Calculated properties

We ran LAK on r2SCAN geometries on a Ga atom (neighbours O at 1.91, 1.92, 2.04 and 2.08 Å; nearest metal In at 2.99 Å; 2.21 Å from the defect) with the most spin in its sphere at an O vacancy (charge +1; the missing O was bonded to 1 In and 2 Ga; nearest metals Ga at 2.2 Å, In at 2.3 Å, Ga at 2.9 Å, In at 2.9 Å and Zn at 3.6 Å) in InGaZnO4 in the amorphous state (remark: not checked against measurements; a learned potential made the glass; the isotropic part lacks core polarization; this form is never the stable one in HSE06) and found that its Fermi contact term of the ⁶⁹Ga nucleus is 1227 MHz, its ⁶⁹Ga principal HFCC (smallest in magnitude) is 1175 MHz, its gallium-69 principal hyperfine parameter A of intermediate magnitude is 1179 MHz and its largest-magnitude ⁶⁹Ga A-tensor principal component is 1327 MHz. We ran RPBE + transition-state theory with r2SCAN vibrations on Si on Pd's site paired with one Pd vacancy in PdSi (Pnma) (remark: the same calculation in r2SCAN missed its lab check on diffusion in compounds; a lower path may exist) and found that its log10 of the defect diffusion coefficient along the a axis in cm²/s at 300 °C is -18.0. When the N recoil in silicon nitride (β-Si3N4 structure, PKA off the threefold axes with 3 Si neighbors, 182-atom supercell, 0 K, recoil direction [-0.17 0.03 0.14 1], 56° from the direction to a bonded neighbor, impact parameter 1.4 Å with the Si atom 1.0 Å ahead, single trajectory, PKA energy 20.6 eV) is calculated with r2SCAN molecular dynamics, the instantaneous KE of the primary recoil (t = 2.67 fs) is 18.52 eV, the instantaneous KE of the primary recoil (t = 4.02 fs) is 16.71 eV, the instantaneous KE of the primary recoil (t = 5.41 fs) is 14.99 eV, the instantaneous KE of the primary recoil (t = 7.64 fs) is 12.77 eV, the instantaneous KE of the primary recoil (t = 11.77 fs) is 9.51 eV and the instantaneous KE of the primary recoil (t = 17.56 fs) is 8.23 eV. We ran ωB97X-D3(BJ) on gaseous SiF3(NMe2) (name: (dimethylamino)trifluorosilane) and found that its Si(center)–F(ligand) distance is 1.582 Å, its Si-N internuclear distance is 1.673 Å, its smallest angle between two Si–F bonds at the same Si atom is 105 °, its largest F–Si–F bond angle is 110 °, its minimum F-Si-N angle is 110 ° and its θ_max(F–Si–N) is 116 °. We ran HSE06 on r2SCAN geometries on an In atom (with a share of the trapped electrons; neighbours O at 2.07, 2.17 and 2.24 Å; nearest metal In at 2.91 Å; 1.82 Å from the defect) at an O vacancy (charge 0; the missing O was bonded to 2 In, 1 Ga and 1 Zn; nearest metals In at 1.8 Å, In at 1.9 Å, Ga at 2.2 Å, Zn at 2.5 Å and Ga at 3.6 Å) in non-crystalline In–Ga–Zn oxide with [In]:[Ga]:[Zn] = 1:3:2 (remark: such values missed their lab check, which had only other elements; a learned potential made the glass; the sign means little, as η is near 1) and found that its QCC C_Q for In-115 is 298 MHz and its ηQ is 0.96. When a Si atom (bonded to 2 Si at 2.35 to 2.38 Å and 1 Ge at 2.39 Å; 2.1 Å from the defect's centre; 4.8 Å into the Si0.75Ge0.25 from the interface) at a Si vacancy (charge -2; 4.5 Å into the Si0.75Ge0.25 from the interface) in a stack of SiO2 on the (110) surface of Si0.75Ge0.25 constrained in plane to the silicon lattice is calculated with HSE06 ΔSCF (remark: atoms' shifts narrowly missed their lab check; one small model of the interface; the frozen core made Si's shifts 12% too large in test molecules), the ΔEB(Si 2p) with respect to the mean EB inside the Si0.75Ge0.25 without the defect is -1.12 eV. When the hydrolysis of the Ge-H bond of Ge(SiH3)2F-H (SiGe cluster model) in water (associative pathway in pure water, 3 extra explicit H2O) is calculated with ωB97M-V/SMD//B3LYP-D4 (remark: this method missed its lab check; no saddle was found, so a constrained structure stands in for it), the ΔG_TS1 relative to the sum of the isolated reactants (Ge–O bond making, T = 25 °C) is 23.6 kJ/mol. We ran HSE06 on r2SCAN geometries on a Zn atom (bonded to 5 O at 1.91 to 2.49 Å) in amorphous oxide of Ga and Zn in the atomic ratio 2:1 (pristine, quenched model 2) (remark: such values missed their lab check; a learned potential made the glass) and found that its ⁶⁷Zn quadrupolar coupling constant C_Q is -29.4 MHz. When chlorine-assisted abstraction CH3CH2OH* + Cl* → CH3CH2O* + HCl* on Rh(111) precovered with 6.0 Cl per nm² (surface cell area 1.01 nm²) is calculated with harmonic transition-state theory on optB88-vdW//rev-vdW-DF2 (remark: the same calculation in rev-vdW-DF2 missed its lab check on clean surfaces' barriers), the log10 of the site-normalized forward rate constant in s⁻¹ at unit coverages, 200 °C is -3.7, the log10 of the site-normalized forward rate constant in s⁻¹ at unit coverages, 300 °C is -1.0, the log10 of the site-normalized forward rate constant in s⁻¹ at unit coverages, 400 °C is 0.9 and the log10 of the reverse rate constant in s⁻¹ at 300 °C, per site at unit coverages is 6.8. We ran B2GP-PLYP-D3(BJ)//ωB97X-D3(BJ) on the gas-phase dissociative electron attachment e⁻ + MoO2Cl(NH2) → MoO2(NH2) + Cl⁻ (remark: not checked against measurements) and found that its thermochemical onset at 0 K is 0.92 eV. We ran transition-state theory on optB88-vdW//r2SCAN+rVV10 on the reaction [C2H3O2]* + Mo(PhEt)2 → [C2H3O2]Mo(PhEt)* + PhEt (Mo(PhEt)2 = bis(ethylbenzene)molybdenum) at a full inhibitor layer of acetic acid (bound by AcOH + OH* → C2H3O2* + H2O; 3.4 per nm²) on amorphous SiO2 with 4.1 OH per nm² (1.45 nm² cell, gas at 10 Pa) (remark: not checked against measurements; from a constrained structure, not a true saddle; one patch of a glass that a learned potential made; the slab has a lower form; with estimated vibrations) and found that its Arrhenius activation energy referenced to the adsorbed state at 250 °C is 1.99 eV, its log10 k_fwd (k_fwd in s⁻¹, adsorbed reactant) at 250 °C is -6.5, its log10 of the backward rate constant (s⁻¹) at 250 °C is 3.4 and its log10 of the reaction probability at 250 °C is -16.6. When the reaction Mo(C6H6)2 → C12H11Mo* + H* (by C-H scission) at a full inhibitor layer of aniline (bound by aniline → C6H6N* + ½ H2; 2.0 per nm²), less one molecule per cell, on bare W(110) (1.48 nm² cell, gas at 10 Pa) is calculated with transition-state theory on r2SCAN+rVV10 (remark: not checked against measurements; an unconfirmed saddle; with estimated vibrations), the Arrhenius activation energy referenced to the adsorbed state at 250 °C is 0.06 eV, the log10 of the prefactor of the reaction from the adsorbed state in s⁻¹ at 250 °C is 13.1, the log10 k_fwd (k_fwd in s⁻¹, adsorbed reactant) at 250 °C is 12.5 and the log10 of the backward rate constant (s⁻¹) at 250 °C is 3.9. We ran PBE0-D3(BJ)//ωB97X-D3(BJ) on the gas-phase electron-impact dissociative ionization InH2(PH3) + e⁻ → PH3⁺ + InH2 + 2e⁻ (remark: not checked against measurements) and found that its thermochemical onset at 0 K is 10.11 eV. We ran HSE on La substituting for Si in zinc blende GeSi (F-43m) (Δμi = 0 for all elements, relative to the elemental phases) (remark: a hybrid suits this metal reservoir poorly; not checked against measurements) and found that its midgap formation energy is 2.08 eV, its thermodynamically stable charge state at EF = E_VBM + Eg/2 is -1 e and its defect formation energy ΔHD,q (q = -1, EF = EV) is 2.63 eV. When the third intermediate in the aqueous cleavage of the Si-Si bond of Si(OH)F2-SiH3 (a cluster model of silicon) by HF2⁻ (3 further explicit waters, etchant at 1 mol/L, associative path; at this point: with the bond broken and a new group on the center) is calculated with ωB97M-V/SMD//B3LYP-D4, the net atomic charge of the silicon centre from intrinsic atomic orbitals is 2.08 e and the IAO-derived partial atomic charge on the Si being displaced is -0.27 e. We ran optB88-vdW//r2SCAN+rVV10 on the reaction [C6H6N]* + Hf(NMe2)4 → NMe2* + [C6H6N]Hf(NMe2)3 (Hf(NMe2)4 = tetrakis(dimethylamido)hafnium) at a full inhibitor layer of aniline (bound by aniline → C6H6N* + ½ H2; 4.3 per nm²), less one molecule per cell, on clean NiAl(110) (0.92 nm² supercell) (remark: not checked against measurements) and found that its reaction energy from the separated reactants to the adsorbed products is 0.53 eV and its net reaction energy with reactants and products at infinite separation is 0.29 eV. When AlN (wurtzite), La content 4.17% of cation sites (cell relaxed to zero stress, single Al46La2N48 SQS, lowest-energy polarization inversion path found with no imposed uniformity, 48 f.u.) is calculated with GGA-PBEsol (remark: not checked against measurements), the ferroelectric switching barrier is 79.4 meV per formula unit. When the gas-phase ion-pair formation e⁻ + GaCl2(OH) → GaCl2⁺ + OH⁻ + e⁻ is calculated with B2GP-PLYP-D3(BJ)//ωB97X-D3(BJ) (remark: not checked against measurements), the thermochemical onset at 0 K is 10.61 eV. We ran r2SCAN+rVV10//rev-vdW-DF2 on the elementary step SiCl3N(CH3)2(ad) → N(CH3)2(ad) + SiCl3(ad) on TiSi(210) terminated by Si atoms (axis order b < c < a) (remark: not checked against measurements) and found that its reaction energy for separately adsorbed reactants and products is -0.80 eV. When a Si atom (bonded to 2 O at 1.66 to 1.70 Å and 3 Mo at 2.63 to 2.80 Å; 3.3 Å from the defect's centre; 2.4 Å into the amorphous SiO2 from the electrode's outer plane) at Cl on O's site (2.0 Å into the amorphous SiO2 from the electrode's outer plane) in a stack of Mo(110)/a-SiO2/Mo(110) stack with 1.8 extra O atoms per nm² is calculated with r2SCAN ΔSCF (remark: atoms' shifts narrowly missed their lab check; one small model of the interface; the stack has a lower, rebuilt form; includes a wider rearrangement of the stack; atoms move off their sites; the oxide's binding energies are probably too high), the silicon 2p photoelectron binding energy Eb below the Fermi level, calibrated to one experimental reference line is 100.62 eV. When gaseous TaCl5(SMe2)⁻ (doublet, anion of: pentachloro(dimethyl sulfide)tantalum) is calculated with ωB97X-D3(BJ), the θ_max(Cl–Ta–S) is 179 °. We ran r2SCAN+rVV10 on polar orthorhombic ZrO2 (Pca2₁) with N on 3.12% of anion sites, charge-compensated by vacancies on 1.56% of O sites (epitaxial (111) film, -2% in-plane biaxial strain, Zr32O61N2 supercell, single domain, 1 = long axis, 3 = direction of P with fluorite as reference) (remark: not checked against measurements) and found that its piezoelectric tensor component e33 is -1.67 C m⁻², its piezoelectric tensor component e31 is -0.78 C m⁻², its piezoelectric tensor component e32 is -1.78 C m⁻², its piezoelectric tensor component e15 is -0.07 C m⁻² and its piezoelectric tensor component e24 is 0.75 C m⁻². We ran PBEsol on rescaled r2SCAN geometries on H_i migration in hafnium carbide (Fm-3m) (remark: not checked against measurements) and found that its migration energy for three-dimensional diffusion excluding zero-point energy is 0.50 eV and its energy barrier to diffusion in 3D with zero-point vibrational energy from r2SCAN is 0.34 eV. We ran r²SCAN on K substituting for Hf in ferroelectric orthorhombic hafnium oxide (remark: this charge state isn't settled) and found that its nearest-neighbour K–O distance, charge state +3 is 2.36 Å, its K off-site displacement, q = +3 is 0.52 Å, its nearest-neighbour K–O distance, charge state -1 is 2.40 Å, its K off-site displacement, q = -1 is 0.44 Å, its nearest-neighbour K–O distance, charge state -2 is 2.29 Å and its K off-site displacement, q = -2 is 0.17 Å.